compound; space group; system; functional; remark; result
PdAu5; Cmmm; -; hybrid DFT (HSE06); -; D(E) averaged from about 0.2 eV below to about 0.2 eV above EF 0.234 states/eV per atom
Re₂FeSn₃; #65; -; DFT (PBEsol); -; "D(E) averaged from about 0.2 eV below to about 0.2 eV above EF 0.694 states/eV per atom; spin polarization near EF -28.09 %; Voigt–Reuss–Hill shear modulus 70.08 GPa; Hill-averaged Young's modulus 183.0 GPa; highest spin moment of any atom 2.107 Bohr magnetons; Voigt-Reuss-Hill Poisson ratio ν_VRH 0.305"
Rh2In2Sn; P-3m1; -1.5% biaxial strain in the (0001) plane; BLYP; -; "D(E) averaged from about 0.2 eV below to about 0.2 eV above EF 0.641 states/eV per atom; strain energy 3.036 meV atom⁻¹; avg. in-plane stress (+ = tension) -1.417 GPa"
RbNiSe₂; #119; -; DFT (r2SCAN); -; "D(E) averaged from about 0.2 eV below to about 0.2 eV above EF 0.678 states/eV per atom; Fermi velocity averaged over the Fermi surface 4.070 10⁵ m/s"
MgY₂Rh₂; #71; at 6 GPa; DFT (LDA); -; D(E) averaged from about 0.2 eV below to about 0.2 eV above EF 0.519 states/eV per atom
VNbCN; #109; -; DFT (r2SCAN); -; D(E) averaged from about 0.2 eV below to about 0.2 eV above EF 0.650 states/eV per atom
Ti₂HfCN₂; #139; -; SCAN; -; D(E) averaged from about 0.2 eV below to about 0.2 eV above EF 0.358 states/eV per atom
FeAg₂Cu; #123; -; DFT (r2SCAN); -; "D(E) averaged from about 0.2 eV below to about 0.2 eV above EF 0.535 states/eV per atom; Fermi velocity averaged over the Fermi surface 5.933 10⁵ m/s; spin polarization near EF -49.55 %; highest spin moment of any atom 3.203 Bohr magnetons"
VS₂; #166; ε_biax = -0.8% in the (0001) plane; HSE06+D3(BJ); -; "D(E) averaged from about 0.2 eV below to about 0.2 eV above EF 0.210 states/eV per atom; spin polarization near EF -12.87 %; highest spin moment of any atom 0.942 Bohr magnetons; strain energy 41.81 meV atom⁻¹; avg. in-plane stress (+ = tension) -5.524 GPa"
HfAg5; P4/mmm; +2% biaxial strain in the (001) plane, other dimensions held; HSEsol; -; "D(E) averaged from about 0.2 eV below to about 0.2 eV above EF 0.465 states/eV per atom; strain energy 9.633 meV atom⁻¹; avg. in-plane stress (+ = tension) 4.071 GPa"
MgRuPd₂; #123; -; rVV10; -; "D(E) averaged from about 0.2 eV below to about 0.2 eV above EF 1.337 states/eV per atom; Fermi velocity averaged over the Fermi surface 2.714 10⁵ m/s"
Ni₃Sn; #194; ε = +2.4% along [11̄00], all other strain components zero; HSEsol+SOC; -; "D(E) averaged from about 0.2 eV below to about 0.2 eV above EF 0.324 states/eV per atom; strain energy 6.768 meV atom⁻¹; uniaxial stress (+ tensile, − compressive) 7.160 GPa"
CaAgCuSi2; I-4m2; at 6 GPa; DFT (r2SCAN); -; D(E) averaged from about 0.2 eV below to about 0.2 eV above EF 0.255 states/eV per atom
Au₅Al₃; #65; -; WC; -; D(E) averaged from about 0.2 eV below to about 0.2 eV above EF 0.236 states/eV per atom
Zr₂AlC; #194; lattice fixed to that of Ta₂AlC; BEEF-vdW; -; D(E) averaged from about 0.2 eV below to about 0.2 eV above EF 0.622 states/eV per atom
CaMnRhP2; I-4m2; -; DFT (PBEsol); -; "D(E) averaged from about 0.2 eV below to about 0.2 eV above EF 0.431 states/eV per atom; Voigt–Reuss–Hill shear modulus 88.45 GPa; Hill-averaged Young's modulus 212.5 GPa; elastic stiffness c11 283.6 GPa; elastic stiffness c12 95.56 GPa; elastic stiffness c13 60.68 GPa"
antiperovskite La₃AlC; -; -; DFT (PBEsol); -; D(E) averaged from about 0.2 eV below to about 0.2 eV above EF 0.804 states/eV per atom
Sc₂Pd₂CuAu; #38; lattice fixed to that of Sc₂Pd₂AgAu; WC; -; D(E) averaged from about 0.2 eV below to about 0.2 eV above EF 0.608 states/eV per atom
MgCdZn2; I-4m2; -; hybrid DFT (HSE06); -; "D(E) averaged from about 0.2 eV below to about 0.2 eV above EF 0.276 states/eV per atom; Fermi velocity averaged over the Fermi surface 13.44 10⁵ m/s"
Cr₂FeAl; #47; +2.4% (001) biaxial strain, out-of-plane dimension fixed; SCAN+rVV10; doubtful; "D(E) averaged from about 0.2 eV below to about 0.2 eV above EF 0.501 states/eV per atom; Fermi velocity averaged over the Fermi surface 2.979 10⁵ m/s; spin polarization near EF -53.21 %; highest spin moment of any atom 2.975 Bohr magnetons; strain energy 17.90 meV atom⁻¹; avg. in-plane stress (+ = tension) 3.142 GPa"
WNb; #227; lattice fixed to that of TaNb; hybrid DFT (HSE06); -; "D(E) averaged from about 0.2 eV below to about 0.2 eV above EF 0.746 states/eV per atom; Fermi velocity averaged over the Fermi surface 6.504 10⁵ m/s"
Y3InN; Pm-3m; on the lattice of Sc3InN; LDA (VWN); -; D(E) averaged from about 0.2 eV below to about 0.2 eV above EF 0.281 states/eV per atom
WC-type ZrSe; -; -; DFT (PBEsol); -; D(E) averaged from about 0.2 eV below to about 0.2 eV above EF 0.112 states/eV per atom
χ-WCo₃; -; -2% strain applied along the [0001] axis; DFT (LDA); -; "D(E) averaged from about 0.2 eV below to about 0.2 eV above EF 1.016 states/eV per atom; spin polarization near EF -0.29 %; highest spin moment of any atom 0.058 Bohr magnetons"